Simulation summary

compound, space group, system, method, remark, result
aluminium nitride, "P63mc, hexagonal", "N vacancy at the threading screw (c-type) dislocation, screw dislocation, b = [0001], line parallel to b, lowest-energy core configuration found, 1 defect per 10.0 Å of dislocation length", HSE06 on r²SCAN geometries, not checked against measurements, (+1/0) transition level above the bulk valence band maximum for the defect in bulk material 4.23 eV; (0/-1) transition level above the bulk valence band maximum for the defect in bulk material 4.75 eV; (-1/-2) transition level above the bulk valence band maximum for the defect in bulk material 5.45 eV
free-electron attachment to vapor-phase CH2FCH=CH2 with dissociation into CH2FCCH2 and H⁻, -, parent molecule: 3-fluoropropene, r²SCAN-D4//ωB97X-D3(BJ), not checked against measurements, 0 K thermochemical limit for the reaction 3.71 eV
the reaction MoCp(CO)2(NO)* → MoCp(CO)(NO)* + CO* on Mo(110) precovered with 1.1 (Cp) per nm², -, 1.75 nm² cell, RPBE//rev-vdW-DF2, "the barrier may be too high, as the path starts above the reactants' lowest state", saddle-point energy with respect to the gaseous reactant -2.86 eV
amorphous Si42C10O64 cell representing H-free SiOC with 9 at.% C, -, "reaction Si-C + H2O → Si-OH + H-C of one molecule with one Si-C bond, at one 1.89 Å bond picked as typical, with the attacked Si bonded to 2 O and 2 C, and the leaving C to 4 Si at angles of 84°, 103° and 112° to the bond, with the molecule beside it, before it reacts", r²SCAN+rVV10, the glass is a bond-switching model, distance of the departing carbon atom from the attacked silicon atom 1.87 Å; d(Si–O) between the attacked atom and the O from the molecule 3.44 Å; separation of the migrating hydrogen from the molecule-derived oxygen 0.97 Å; d(C_leaving–H_transferred) 4.27 Å
gallium mononitride, -, "P_N–N_i complex, charge +1, atom: P with 2 N at 1.74 to 1.78 Å and 4 Ga at 2.11 to 2.67 Å, part of the defect", PBEsol ΔSCF on r²SCAN geometries, "such values missed their lab check, which had only other elements", P 2p core-level shift with respect to P_Ga in the +2 charge state -3.72 eV
an isolated pair of neutral Ne and Zr atoms, -, "lowest electronic state found, spin-unrestricted", scalar-relativistic CCSD(T), unlike r2SCAN's, excess of α over β electrons at an interatomic distance of 2.2 Å 2; excess of α over β electrons at an interatomic distance of 2.4 Å 2; excess of α over β electrons at an interatomic distance of 2.6 Å 2; excess of α over β electrons at an interatomic distance of 2.8 Å 2
amorphous In-Zn oxide (In:Zn = 1:1), -, "O atom (bonded to 4 In at 2.11 to 2.46 Å), defect-free, quenched sample 3", r²SCAN with semicore states, such values missed their lab check; a learned potential made the glass, C_Q(¹⁷O) 2.64 MHz
bare m-HfO2(-111) surface, -, "surface Hf atom (bonded to 6 O, and to Cl of the adsorbate; 1.3 Å below the adsorbate-free surface's top heavy atom; one of 4 alike) beside reacted SiCl4 (split into Cl3Si (on Hf and O) and Cl (on Hf)), areal coverage of 0.76 per square nanometer", r²SCAN+rVV10, other products may be lower, length of the shortest hafnium–oxygen bond 2.05 Å; maximum Hf–O bond length 2.20 Å; Hf–Cl bond length to the adsorbate 2.60 Å
a 5-layer stack of MoS2 in AbA BcB CbC BcB CaC stacking, -, "sites lettered from the bottom, anions in capitals", rev-vdW-DF2 with spin-orbit coupling, not checked against measurements, "⟨φ⟩_2 − ⟨φ⟩_1 (layer averages of the electrostatic potential at the atoms, numbered from the lowest layer) -53.0 mV; ⟨φ⟩_3 − ⟨φ⟩_2 (layer averages of the electrostatic potential at the atoms, numbered from the lowest layer) -1.5 mV; ⟨φ⟩_4 − ⟨φ⟩_3 (layer averages of the electrostatic potential at the atoms, numbered from the lowest layer) 0.2 mV; ⟨φ⟩_5 − ⟨φ⟩_4 (layer averages of the electrostatic potential at the atoms, numbered from the lowest layer) -69.8 mV"
the reaction SiClI3* → SiClI2* + I* on Ni-terminated δ-Ni2Si(100) (axes b < a < c), -, -, rev-vdW-DF2, "the saddle has no imaginary mode on a rigid slab; the barrier may be too low, as DFT didn't follow the whole path; the saddle is mainly another motion than the bond's breaking", r(Si···I) of the scissile bond in the transition structure 2.59 Å; Bader charge on the adsorbate in the transition state (net) -0.03 e; change in forward activation energy on including zero-point energy -0.01 eV
clean Ru(0001), -, "reaction HfCp(NMe2)3 → Hf(C5H5)(NMe2)2* + NMe2* (HfCp(NMe2)3 = (cyclopentadienyl)tris(dimethylamido)hafnium) at a full inhibitor layer of butylamine (bound by BuNH2 → C4H10N* + ½ H2; 2.5 per nm²), lateral cell area: 1.57 nm²", optB88-vdW//r²SCAN+rVV10, "not checked against measurements; the inhibitors move aside, over an unknown barrier", energy change of reaction from isolated reactants to adsorbed products 0.11 eV
protonolysis reaction In(CH3)3(g) + HCOOH(g) → In(HCOO)(CH3)2(g) + CH4(g), -, -, transition-state theory with Eckart tunneling on PW6B95-D3(BJ)//ωB97X-D3(BJ), "the same calculation in ωB97M-V missed its lab check on rates; overstated, as the saddle lies below the reactants", log10 of the high-pressure-limit rate constant (cm³ molecule⁻¹ s⁻¹) at 100 °C -12.4; log10 of the high-pressure-limit rate constant (cm³ molecule⁻¹ s⁻¹) at 200 °C -12.9; log10 of the high-pressure-limit rate constant (cm³ molecule⁻¹ s⁻¹) at 300 °C -13.2; log10 of the high-pressure-limit rate constant (cm³ molecule⁻¹ s⁻¹) at 400 °C -13.4
IGZO, "R3m, rhombohedral", "Si_O, Wyckoff 3a site, coordinated by 1 Zn and 3 In, mean neighbour distance 2.13 Å", r²SCAN with HSE06 band edges, a lower state may be missing; a further charge may be stable, highest stable charge q 6 e; lowest thermodynamically stable charge state 3 e
"methylated amorphous SiO2 (a model of SiOCH), with 2.8 Si-CH3 and 1.4 OH per nm²", -, "reaction O-H* + MoCl5 → O-MoCl4* + HCl at a full inhibitor layer of bis(dimethylamino)dimethylsilane (bound by SiMe2(NMe2)2 + H* → SiC4H12N* + C2H7N; 0.7 per nm²), 1.45 nm² cell, gas at 10 Pa", transition-state theory on optB88-vdW//r²SCAN+rVV10, not checked against measurements; its electronic state is in doubt; one patch of a glass that a learned potential made; the slab may have a lower form; with estimated vibrations, common logarithm of the rate coefficient for the reverse process (per second) at 400 °C 4.5; log10 of the reactive uptake coefficient at 400 °C -14.9
gaseous Mo(iPrCp)H⁻, -, "sextet, anion of: hydrido(isopropylcyclopentadienyl)molybdenum", ωB97X-D3(BJ), a ground state's spin is unsure, minimum Mo–C distance between central atom and ligand 2.492 Å; longest center-to-ligand Mo–C distance 2.558 Å; Mo–H distance (center to ligand) 1.800 Å; H-Mo-iPrCp angle 134 degrees
amorphous Al2O3 with 7.2 OH per nm², -, "reaction [C4H9O3P]H* + Hf(NMe2)4 → [C4H9O3P]Hf(NMe2)3* + HNMe2 (Hf(NMe2)4 = tetrakis(dimethylamido)hafnium) at a full inhibitor layer of butylphosphonic acid (bound by BuPO3H2 + OH* → PC4H10O3* + H2O; 5.4 per nm²), 1.11 nm² cell, gas at 10 Pa", transition-state theory on optB88-vdW//r²SCAN+rVV10, "not checked against measurements; a chelated product may be lower; a product has no bond to the surface, and might desorb; from a constrained structure, not a true saddle; one patch of a glass that a learned potential made; other bonds change too; the reference layer relaxed to a lower form; the slab has a lower form; the top may be a constrained point on the way into the layer; with estimated vibrations", common logarithm of the rate coefficient for the reverse process (per second) at 250 °C -0.3
subsurface interstitial N under the Al/Sc-terminated Al3Sc(111) surface, -, "1.1 N atoms/nm², most stable site up to 2.15 Å deep", rev-vdW-DF2, -, N height above the topmost atoms of the clean surface -1.39 Å; shortest N–Al distance 2.02 Å; shortest N–Sc distance 2.12 Å; AIM atomic charge q_N -2.44 e
"fluorinated wurtzite ZnO(10-10), with 11.9 F per nm²", -, "ligand transfer F* + AlCl(CH3)2 → Cl* + AlF(CH3)2, which hands Cl to a top Zn atom (originally bonded to 4 F and 1 O; already with 1 Cl in place of as many F), 1.34 nm² cell", r²SCAN+rVV10, "the surface is metastable, as it has a lower form", "Cl-Zn separation at the saddle point (bond formed in the reaction) 2.48 Å; Al-F separation at the saddle point (bond formed in the reaction) 1.75 Å; r(Al-Cl) at the TS, bond broken 2.57 Å; r(F-Zn) at the TS, bond broken 2.30 Å; lower bound on the imaginary-mode wavenumber of the transition state 47 1/cm"
amorphous SiO2 network averaging 1/6 OH group per Si atom (model stoichiometry Si36O75H6), -, "reaction Si-OH + NH3 → Si-NH2 + H2O of one molecule with one Si-OH bond, scissile bond 1.61 Å, one site picked for a low-lying TS, Si reaction center bound to 4 O, departing O bound to 1 H and 1 Si at 125° from the scissile bond", r²SCAN on r²SCAN+rVV10 geometries, not checked against measurements; the glass is a bond-switching model; other bonds change too, reactant complex energy with respect to the isolated molecule and the empty glass -0.08 eV
additional copper atom in the amorphous MgAl2O4 matrix, -, "ensemble mean over amorphous models, lowest-energy site in each", HSE06 on r²SCAN geometries, not checked against measurements; a learned potential made the glass, (2+/1+) double donor level above the valence band 1.57 eV; (1+/1-) transition level above the valence band 4.38 eV
C at the coincidence-site-lattice interface Ir(111)/bcc Ta(110), -, "interfacial solute density of one atom per 0.77 nm², 6:5 surface cells in coincidence at 19.5°, tantalum layer strained by 0.8% and -1.3%", RPBE, "the same calculation in r2SCAN missed its lab check; an idealized interface, with no sites tried inside the Ta; the conductor would break within itself first", "Δ(2γ_int) per solute atom in the Rice-Wang model, solute on the Ir fracture surface (negative = embrittling) 0.23 eV"
"CF adsorbed on bare Si(100), with buckled dimers (p(2×2))", -, "coverage 0.85 per nm², reacted: split into C (on Si) and F (on Si), 1 C-F bond opened", rev-vdW-DF2//r²SCAN+rVV10, the same calculation in r2SCAN+rVV10 missed its lab check; other products may be lower, reactive adsorption energy from the gas (negative if exothermic) -5.58 eV
amorphous indium gallium oxide (1:2 In:Ga) with one O replaced by N, -, "Ga–O bond distances of 1.86, 1.87 and 2.06 Å at this oxygen site before the defect is introduced", DD-PBE0, "a learned potential made the glass; not checked against measurements, and a related check on crystals missed; one site in one model", "energy change on filling the oxygen vacancy from ½N2 (charge 0 before and -1 after, Fermi level at the conduction band edge, negative if favourable) -0.60 eV; energy change on filling the oxygen vacancy from ½N2 (charge +2 before and -1 after, Fermi level at the conduction band edge, negative if favourable) -1.13 eV"
hafnium zirconate, "Pc, monoclinic", "Si_Hf–H_i complex, polar orthorhombic phase, Hf and Zr in alternate (001) planes, charge -1, C1 symmetry, local vibrational mode: the 5th highest of 6, mainly a stretch of O-Si", r²SCAN, -, kinetic energy distribution (KED) fraction for the more strongly contributing of 2 O atoms located 1.66 Å from the defect Si 0.56; fraction of the mode's kinetic energy localized on the defect's Si atom 0.26; kinetic energy distribution (KED) fraction for the more weakly contributing of 2 O atoms located 1.66 Å from the defect Si 0.09